Simulation summary

crystal; symmetry; case; functional; remark; defect formation energy [eV]
monoclinic Sc2GeO5; C2/c; neutral missing Sc atom (V_Sc) (site 3 of 3), 48-atom simulation cell, with respect to the elemental phases; MACE-MPA-0 (machine-learned potential); -; 12.76
K2Cd2STe2; C2/m; neutral Te vacancy, 28-atom cell, from the pure elements; HSE06; -; 2.49
Ni6Sb; P4/mmm; neutral Sb-on-Ni antisite (site 1 of 3), 28-atom cell, Sb-rich; LDA; doubtful: it includes the strain energy of another functional's geometry; -0.68
Sr2Zn3Al5; P-4m2; neutral Al vacancy (site 3 of 4), 30-atom cell, from the pure elements; MACE-MPA-0 (machine-learned potential); -; 1.27
tetragonal Zr3Ti2N5; I4/mmm; neutral Zr on the Ti site (Zr_Ti), 50-atom simulation cell, with respect to the elemental phases; r²SCAN; -; -0.25
In5GaSe4S2; P3m1; neutral In vacancy (site 3 of 5), 36-atom cell, from the pure elements; r²SCAN+D3(BJ); -; 2.88
La4Pt3Au; Pm-3m; neutral Au-on-La antisite (next to 2 Au and 4 Pt), 32-atom cell, from the pure elements; HSE06; doubtful: it includes the strain energy of another functional's geometry; 2.05
ZrMoN2; R-3; neutral Mo vacancy (site 2 of 2), 48-atom cell, from the pure elements; PBEsol; doubtful: this method may have relaxed the cell to another structure than the given one; 1.88
Mg2TiPd9; P4/mmm; neutral Pd vacancy (site 2 of 4), 48-atom cell, from the pure elements; AM05; doubtful: it includes the strain energy of another functional's geometry; 1.62
monoclinic InGa2Al3Sb6; Pm; neutral missing Ga atom (V_Ga) (site 1 of 2), 48-atom simulation cell, with respect to the elemental phases; r²SCAN; doubtful; 2.56
L12 YPd3; Pm-3m; neutral missing Y atom (V_Y), Pd-rich environment, 32 atoms per supercell; r²SCAN; doubtful; 1.96
ZrNbGe2Sb2; P4mm; neutral Nb-on-Zr antisite, 24-atom cell, from the pure elements; LDA; doubtful: it includes the strain energy of another functional's geometry; 1.13
trigonal Zr6RuBi2; P31m; neutral missing Bi atom (V_Bi), 27-atom simulation cell, with respect to the elemental phases; optB86b-vdW; doubtful: it includes the strain energy of another functional's geometry; 3.55
CsKZnSn; P21/m; neutral Sn interstitial, 32-atom cell, from the pure elements; vdW-DF2; doubtful: it includes the strain energy of another functional's geometry; 1.55
rhombohedral Pd8AuSn6; R-3; neutral missing Sn atom (V_Sn), 30-atom simulation cell, with respect to the elemental phases; LDA; doubtful: it includes the strain energy of another functional's geometry; 2.98
cubic BaCa3Pd; Pm-3m; neutral B at an interstitial site (B_i), 40-atom simulation cell, with respect to the elemental phases; SevenNet-0 (machine-learned potential); -; 1.32
monoclinic Y4BiAs2Se; P2/m; neutral missing As atom (V_As) (site 1 of 2), 32-atom simulation cell, with respect to the elemental phases; HSE06; doubtful: it includes the strain energy of another functional's geometry; 4.32
triclinic Ga6AlAs4Sb3; P1; neutral native Al interstitial (Al_i), 28-atom simulation cell, with respect to the elemental phases; HSE06; doubtful: it includes the strain energy of another functional's geometry; 3.11
ZnTiN2; I-42d; neutral Ti vacancy, 40-atom cell, from the pure elements; LDA; doubtful: it includes the strain energy of another functional's geometry; 11.94
Au7Ag3; P-1; neutral Ag-on-Au antisite (site 1 of 4), 30-atom cell, Ag-rich; optB88-vdW; doubtful: it includes the strain energy of another functional's geometry; -0.13
Ga6AlAsSb6; Imm2; neutral Al interstitial, 28-atom cell, from the pure elements; LDA; doubtful: it includes the strain energy of another functional's geometry; 1.92
trigonal TaNbN; P-3m1; neutral native Nb interstitial (Nb_i), 24-atom simulation cell, with respect to the elemental phases; r²SCAN+D3(BJ); -; 9.24
Ca2HfPt7P3; I-4m2; neutral Ca-on-Pt antisite (site 3 of 4), 26-atom cell, from the pure elements; PBEsol; -; 1.81
MgPt2Ga; P63/mmc; neutral C interstitial, 32-atom cell, from the pure elements; PET-OMAD-S (machine-learned potential); -; 2.85